DFT results

amorphous InGaZnO₄ generated with a cooling rate of 3 K/ps, Zn atom (neighbours O at 1.92, 2.10 and 2.11 Å; H at 1.58 Å; nearest metal Ga at 2.94 Å; 1.58 Å from the defect) at an O vacancy holding one H (charge -1; as H on metal; the missing O was bonded to 1 Ga and 3 Zn; nearest metals Zn at 2.0 Å, Ga at 2.0 Å, In at 2.1 Å, Zn at 2.8 Å and Ga at 2.9 Å); r2SCAN ΔSCF (remark: not checked against measurements; a learned potential made the glass; metals trap two of the electrons, and in HSE06 such forms are almost never as stable as charge +1; without the cell's charged background, about 0.2 eV higher per unit of positive charge); Zn 2p core-level shift (CLS) from the mean Zn binding energy in the pristine film: 0.22 eV